First-principles data

HfO$_{2}$/SiO$_{2}$/Si(001), O atom (bonded to 2 Si at 1.62 to 1.64 Å with an angle of 177°; 2.6 Å from the defect's centre; 0.2 Å into the Si from the Si/SiO2 interface at the channel's lower face) at an O vacancy (charge 0; 0.9 Å into the amorphous SiO2 from the Si/SiO2 interface at the channel's lower face) in a stack by PBEsol ΔSCF on HSE06 geometries (remark: atoms' shifts narrowly missed their lab check; one small model of the interface) -> O 1s core-level shift relative to the same atom in the defect-free structure -0.15 eV, initial-state term of ΔE$_{B}$(O 1s) relative to the same atom in the defect-free model -0.04 eV, ΔE$_{B}$^final(O 1s), screening term only, vs. the same atom without the defect -0.11 eV
the gas-phase dissociation W(NH2)2 → W(NH2) + NH2 by CCSD(T)//ωB97X-D3(BJ) (remark: not checked against measurements; a ground state's spin is unsure) -> bond dissociation energy at 0 K 3.89 eV
α-quartz SiO$_{2}$, iron incorporated on the silicon sublattice, charge -1, spin 5/2, about C2 symmetry, nucleus: Si with 4 O at 1.58 to 1.63 Å, 3.14 Å from the atom with the most spin, mean of 2 alike by DD-PBE0 on HSE06 geometries (remark: the isotropic part lacks core polarization) -> ²⁹Si Fermi contact term -4.42 MHz, axial spin-dipolar term b of the ²⁹Si A-tensor (A∥ = a$_{iso}$ + 2b) -0.69 MHz
interstitial N in a stack of amorphous HfO2 and amorphous SiO2 between TiN(001) electrodes with 1.7 more O per nm², 2.1 Å from the electrode's outer plane at interface 1 (with the amorphous HfO2), 8.6×10¹³ per cm² by HSE (remark: one site in one model; the defect moves or rebonds away from this site; includes a wider rearrangement of the stack; not checked against measurements) -> E$_{f}$(E$_{F}$,electrode) relative to molecular N$_{2}$ -1.31 eV
gas-phase dissociation SiMe(OH)2 → SiMe(OH) + OH by B2GP-PLYP-D3(BJ)//ωB97X-D3(BJ) (remark: not checked against measurements) -> bond dissociation energy at 0 K 3.95 eV
polar orthorhombic (Pca21) Hf0.5Zr0.5O2 with V on 12.5% of the cation sites and compensating vacancies on 3.12% of the cation sites, stress-free, one quasi-random Zr14Hf13V4O64 cell, uniform polarization reversal with oxygen crossing the cation planes, through Pbcm by r²SCAN+rVV10 (remark: this method missed its lab check; real films switch at far lower fields) -> intrinsic coercive field from the maximum slope of the switching path, forward 15.3 MV/cm, homogeneous-switching coercive field from the path's steepest slope, backward 27.7 MV/cm
HfO$_{2}$ in its polar orthorhombic Pca2₁ form with Ce replacing 12.5% of the cations, the dopants placed on neighbouring sites, Hf$_{28}$Ce$_{4}$O$_{64}$ cell at zero stress, most favorable ferroelectric switching path found without constraints in 32 formula units by GGA-PBEsol (remark: not checked against measurements; its saddle is one of uniform reversal) -> transition-state energy for polarization switching, relative to the initial polar state 49.2 meV per formula unit
beta-Ga$_{2}$O$_{3}$ (space group C2/m), interstitial hydrogen atom complexed with iron incorporated on the gallium sublattice, charge +1, spin 5/2, on the Ga site with 6 O at a mean 2.00 Å, about Cs symmetry, nucleus: O with 3 Ga at 1.86 to 2.08 Å and 1 Fe at 2.13 Å, 2.13 Å from the atom with the most spin, mean of 2 alike by r²SCAN on HSE06 geometries -> ¹⁷O NQCC -2.55 MHz, spin density integrated over the atom's Voronoi cell 0.078 electrons
clean TiN(100), reaction WF6 → WF5* + F* at a full inhibitor layer of aniline (bound by aniline → C6H6N* + ½ H2; 4.5 per nm²), less one molecule per cell,, A = 1.78 nm², P = 10 Pa by transition-state theory on optB88-vdW//r²SCAN+rVV10 (remark: not checked against measurements; from a constrained structure, not a true saddle; the adsorbed precursor is ionized, so this holds only at about one per cell; the rate leaves out the wait in a deeper state, so may be far too fast; the top may be a constrained point on the way into the layer; with estimated vibrations) -> Arrhenius parameter E$_{a}$ for the rate constant from the adsorbed state at 400 °C 0.28 eV, log10 of the rate constant from the adsorbed state in s⁻¹ at 400 °C 10.1
Se-site P in free-standing GaSe single layer by HSE (remark: a lower bound, as the guest's own compounds aren't counted; not checked against measurements) -> formation energy in the neutral charge state in the Ga-rich limit, with P referenced to black P 0.44 eV, formation energy in the neutral charge state in the Se-rich limit, with P referenced to black P 1.86 eV
a-Al$_{2}$O$_{3}$ with surface OH (rearranged structure) after OH → Cl exchange at 5.4 sites/nm², reaction OH(surface) + 1/2 Cl2(g) → Cl(surface) + 1/2 O2(g) + 1/2 H2(g), cell area 1.11 nm² by rev-vdW-DF2//r²SCAN+rVV10 (remark: not checked against measurements; a rebuilt layer, which a real surface needn't reach; one patch of a glass that a learned potential made) -> mean energy of reaction for building up this coverage from zero 1.62 eV
Ge_B–H_ad complex in free-standing monolayer h-BN by HSE (remark: depends on the cell's size; not checked against measurements) -> formation energy when neutral (from diamond-structure Ge, H2 gas and α-B) 3.54 eV
monoanion [In(C$_{3}$H$_{2}$O$_{4}$)$_{2}$(H$_{2}$O)$_{2}$]⁻ in water solution, octahedral, singlet, ligand bound by 4 carboxyl O; ligand, in any protonation state: malonate by B3LYP-D4/C-PCM with no outer waters (remark: a structure keeps a stray imaginary mode) -> maximum harmonic frequency ω$_{max}$ 3805 cm-1
beta-Si3N4 (space group P63/m), interstitial Ag, charge -1, atom: Ag with 5 Si at 2.51 to 3.08 Å and 9 N at 2.52 to 2.97 Å, part of the defect by r²SCAN ΔSCF (remark: such values missed their lab check, which had only other elements) -> ΔE$_{B}$(Ag 3d) relative to Ag_Si (q = -3) 2.52 eV, initial-state contribution to the Ag 3d core-level shift relative to substitutional Ag on the Si site in charge state -3 2.65 eV, final-state screening term in ΔE$_{B}$(Ag 3d) relative to Ag_Si(q = -3) -0.13 eV
reaction SiCl3N(CH3)2* → N(CH3)2* + SiCl3* on Si/Ti-terminated C54-TiSi2(131) (axes a < b < c) by RPBE//rev-vdW-DF2 (remark: only an estimate, as no saddle converged; further bonds break past the saddle; the reactant is unbound in this method, so this means little) -> E$_{a}$ from the adsorbed reactant 0.84 eV
clean ruthenium (0001) surface, (benzene)(1,3-cyclohexadiene)ruthenium adsorbed on a full inhibitor layer of bis(dimethylamino)dimethylsilane (bound by SiMe2(NMe2)2 → SiC6H17N2* + ½ H2; 1.9 per nm²), supercell area of 1.57 nm² by transition-state theory on r²SCAN+rVV10 (remark: not checked against measurements; with estimated vibrations) -> Arrhenius E$_{a}$ for molecular desorption at 250 °C 0.67 eV, log10 of the pre-exponential for desorption of the adsorbed molecule without reaction, in s⁻¹, at 250 °C 17.9, log10(k$_{des}$/s⁻¹) for molecular desorption at 150 °C 9.9, log10(k$_{des}$/s⁻¹) for molecular desorption at 250 °C 11.5, log10(k$_{des}$/s⁻¹) for molecular desorption at 350 °C 12.5